Computed values

B2GP-PLYP-D3(BJ)//ωB97X-D3(BJ) run on gas-phase dissociation ZnCpMe → ZnMe + Cp (remark: not checked against measurements) finished: bond dissociation energy at 0 K = 3.09 eV
B2GP-PLYP-D3(BJ)//ωB97X-D3(BJ) run on SnF3⁻ formation through loss of neutral NH2 in DEA to gaseous SnF3(NH2) (remark: not checked against measurements) finished: thermochemical threshold Eth(0 K) = -1.10 eV
scalar-relativistic r²SCAN run on isolated Mn⁰–Rh⁰ atom pair, ΔE = E_pair − ΣE_atom, lowest electronic state identified (remark: not checked against measurements) finished: two-body interaction energy at 1.2 Å separation = 37.16 eV, two-body interaction energy at 1.3 Å separation = 21.43 eV, two-body interaction energy at 1.4 Å separation = 12.19 eV, two-body interaction energy at 1.5 Å separation = 6.295 eV, two-body interaction energy at 1.6 Å separation = 2.534 eV, two-body interaction energy at 1.8 Å separation = -0.910 eV
r²SCAN+rVV10 run on atomic chlorine on the bare Co(0001) surface, at an adsorbate coverage of 1.19 per square nanometre finished: Q_Bader(adsorbate), net = -0.56 e, Δφ upon adsorption = -0.04 eV, absolute value of the Hirshfeld magnetic moment on the adsorbate = 0.09 Bohr magnetons
r²SCAN on HSE06 geometries run on cubic gallium monophosphide, Ga monovacancy (VGa), charge -2, spin 1/2, about C3v symmetry, nucleus: Ga with 4 P at 2.33 to 2.40 Å, 5.8 Å from the atom with the most spin, mean of 3 alike finished: site spin magnetisation (Voronoi-cell integration) = 0.011 electrons
LAK on r²SCAN geometries run on underdense amorphous InGaZnO4 of density 5.53 g/cm³, O atom (bonded to 2 In and 1 Zn; 3.99 Å from the defect) at interstitial H (charge +1; as a hydroxyl; nearest metals In at 2.6 Å, In at 2.6 Å, Zn at 2.8 Å, Ga at 3.0 Å and Ga at 3.0 Å) (remark: such values missed their lab check; a learned potential made the glass) finished: ¹⁷O quadrupole coupling C_Q (eQV_zz/h) = 3.59 MHz
r²SCAN+rVV10 run on short-circuited Pt/o-Hf0.5Zr0.5O2/Pt heterostructure (polar Pca2_1 phase, all layers (111)-oriented), 6 cation planes thick, ordered alloy, fcc Pt strained to fit the film, abrupt single-domain model, polarization counted from cubic fluorite, polarized from bottom to top, with one O vacancy just under cation plane 2 from the bottom (by its place in the cubic fluorite), on a site that is threefold in the bulk, one per 45 Å², neutral cell, planes counted from the interface that the polarization points away from (remark: not checked against measurements; an electrode reconstructed; the defect is spread over several sites) finished: avg. cation Bader charge, cation plane no. 1 = 2.59 e, avg. cation Bader charge, cation plane no. 2 = 2.67 e, avg. cation Bader charge, cation plane no. 3 = 2.67 e, avg. cation Bader charge, cation plane no. 4 = 2.67 e, avg. cation Bader charge, cation plane no. 5 = 2.67 e, avg. cation Bader charge, cation plane no. 6 = 2.57 e
ωB97M-V/C-PCM//B3LYP-D4 run on scission by aqueous HF2⁻ of the Ge–N bond in a Ge(OH)3-NHGe(OH)3 cluster modeling the oxidized surface of germanium nitride, 3 additional explicit water molecules, 1 M etchant, associative mechanism (remark: this method missed its lab check; the change with temperature is unreliable) finished: log10 of the pseudo-first-order Eyring rate constant per bond in s⁻¹ at 80 °C and 1 mol/L etchant = 5.9